## Zn11Cs8GeS16 [P1, no. 1]
r2SCAN results
energy separation to the next band at the valence band maximum: 1.02 eV
minimum VB1–VB2 splitting over states near the VBM: 0.78 eV
energy separation between the VBM and the opposite-spin valence band edge: 0.00 eV

## In2C3N6 [R-3c, no. 167]
a calculation of effective masses (r²SCAN on HSE06's structure, without spin-orbit coupling) results
energy separation to the next band at the valence band maximum: 0.11 eV

## luzonite-type In0.25Ga0.75N
a calculation of effective masses (r²SCAN on HSE06's structure, without spin-orbit coupling) results
energy separation to the next band at the valence band maximum: 0.00 eV

## GaKO2 [I-42d, no. 122]
r2SCAN results
energy separation to the next band at the valence band maximum: 0.21 eV

## SiC [Pnnm, no. 58]
a calculation of effective masses (r²SCAN on HSE06's structure, without spin-orbit coupling) results
energy separation to the next band at the valence band maximum: 0.02 eV

## Sm2BaO4 [Pnma, no. 62]
a calculation of effective masses (r²SCAN on HSE06's structure, without spin-orbit coupling) results
energy separation to the next band at the valence band maximum: 0.06 eV

## Ca23HgSb8B8O24 [P3, no. 143]
r2SCAN results
energy separation to the next band at the valence band maximum: 0.00 eV
minimum VB1–VB2 splitting over states near the VBM: 0.00 eV
energy separation between the VBM and the opposite-spin valence band edge: 0.00 eV

## Bi4Ge3O12 [I-43d]
a calculation of effective masses (r²SCAN on HSE06's structure, without spin-orbit coupling) results
energy separation to the next band at the valence band maximum: 0.00 eV

## Bi2GeO5 [Cmc21, no. 36]
a calculation of effective masses (r²SCAN on HSE06's structure, without spin-orbit coupling) results
energy separation to the next band at the valence band maximum: 0.50 eV

## GaLi2BS4 [Pc, no. 7]
a calculation of effective masses (r²SCAN on HSE06's structure, without spin-orbit coupling) results
energy separation to the next band at the valence band maximum: 0.04 eV

## GaZn2Mg9Se12 [Cm, no. 8]
r2SCAN results
energy separation to the next band at the valence band maximum: 1.52 eV
minimum VB1–VB2 splitting over states near the VBM: 1.41 eV
energy separation between the VBM and the opposite-spin valence band edge: 0.00 eV